Simulation summary

Compound, Symmetry, Theory, Result
Lu2 Mg1 Se6 Si1, R-3, SevenNet-l3i5 (machine-learned potential), cell volume per atom 24.3 A^3/atom
Ge1 Pd1 Ti1, P-6m2, SevenNet-0 (machine-learned potential), compression modulus 135 GPa
Ba1 Cl6 Si1, Fm-3m, PBEsol, electron band mass 0.56 mₑ
Co6 Mo1 W1, P-6m2, PBEsol, calculated band-gap energy 0.00 eV